LDA against the same mixture relaxed again run on Cu2HgSnSe2S2 [C2], compare: mixture finished: LDA decomposition energy (compound minus competing-phase mixture) = 8 meV atom⁻¹
LDA against the same mixture relaxed again run on Pb2O3 [P21/c], compare: mixture finished: LDA decomposition energy (compound minus competing-phase mixture) = -12 meV atom⁻¹
LDA against the same mixture relaxed again run on tau-Ti3Co20B6, compare: mixture finished: LDA decomposition energy (compound minus competing-phase mixture) = -70 meV atom⁻¹
LDA against the same mixture relaxed again run on Mn5Al [Cmmm], compare: mixture finished: LDA decomposition energy (compound minus competing-phase mixture) = -11 meV atom⁻¹
LDA against the same mixture relaxed again run on AuSi [Cmcm], compare: mixture finished: LDA decomposition energy (compound minus competing-phase mixture) = -17 meV atom⁻¹
LDA against the same mixture relaxed again run on Y4Al2O9 [P21/c], compare: mixture finished: LDA decomposition energy (compound minus competing-phase mixture) = 60 meV atom⁻¹